ScSbTe₃ [Pnma]
functional: r2SCAN + SOC
remark: The undoped crystal's own electrons and holes change the coefficient by 10 μV/K or more up to 10¹⁸ per cm³ at 600 K and up to 10¹⁹ at 900 K, and the second set's often at heavier doping and lower temperature too. Those values hang on the gap, and on giving electrons and holes the same relaxation time. r2SCAN usually makes a gap too narrow. HSE06 gives these bands a gap of 0.95 eV
undoped Seebeck coefficient (300 K): -85 μV/K

SnN2S2 [C2/m]
functional: r2SCAN + SOC
undoped Seebeck coefficient (best conducting, 900 K): -420 μV/K
undoped Seebeck coefficient (second, 900 K): -442 μV/K
undoped Seebeck coefficient (third, 900 K): -367 μV/K

Sr4SbNTe [Cmcm]
functional: r2SCAN + SOC
remark: The undoped crystal's own electrons and holes change the coefficient by 10 μV/K or more up to 10¹⁹ per cm³ at 900 K, and the second set's often at heavier doping and lower temperature too. Those values hang on the gap, and on giving electrons and holes the same relaxation time. r2SCAN usually makes a gap too narrow. HSE06 gives these bands a gap of 1.09 eV
undoped Seebeck coefficient (c, 300 K): -312 μV/K

Nb₅Ga₁₃ [Cmmm]
functional: HSE06 + SOC
undoped Seebeck coefficient (c, 300 K): 6 μV/K
undoped Seebeck coefficient (c, 600 K): 12 μV/K
undoped Seebeck coefficient (c, 900 K): 18 μV/K

BaPd₂S₄ [P2₁/m]
functional: HSE06 + SOC
undoped Seebeck coefficient (900 K): -485 μV/K

LaY2In3Te6 [C2/m]
functional: r2SCAN + SOC
remark: The undoped crystal's own electrons and holes change the coefficient by 10 μV/K or more up to 10¹⁸ per cm³ at 300 K, up to 10¹⁹ at 600 K and up to 10¹⁹ at 900 K, and the second set's often at heavier doping and lower temperature too. Those values hang on the gap, and on giving electrons and holes the same relaxation time. r2SCAN usually makes a gap too narrow. HSE06 gives these bands a gap of 0.28 eV
undoped Seebeck coefficient (best conducting, 300 K): 6 μV/K
undoped Seebeck coefficient (best conducting, 600 K): -10 μV/K
undoped Seebeck coefficient (best conducting, 900 K): -7 μV/K
undoped Seebeck coefficient (second, 900 K): -2 μV/K

Ba₂GeAs₂ [P2₁/c]
functional: r2SCAN + SOC
remark: The undoped crystal's own electrons and holes change the coefficient by 10 μV/K or more up to 10¹⁸ per cm³ at 600 K and up to 10¹⁹ at 900 K, and the second set's often at heavier doping and lower temperature too. Those values, of which some even have their sign reversed, hang on the gap, and on giving electrons and holes the same relaxation time. r2SCAN usually makes a gap too narrow. HSE06 gives these bands a gap of 0.91 eV
undoped Seebeck coefficient (best conducting, 300 K): -833 μV/K
undoped Seebeck coefficient (second, 300 K): -411 μV/K

Ba₄BiSbO [I4mm]
functional: r2SCAN + SOC
remark: The undoped crystal's own electrons and holes change the coefficient by 10 μV/K or more up to 10¹⁹ per cm³ at 900 K, and the second set's often at heavier doping and lower temperature too. Those values hang on the gap, and on giving electrons and holes the same relaxation time. r2SCAN usually makes a gap too narrow. HSE06 gives these bands a gap of 0.70 eV
undoped Seebeck coefficient (300 K): -6 μV/K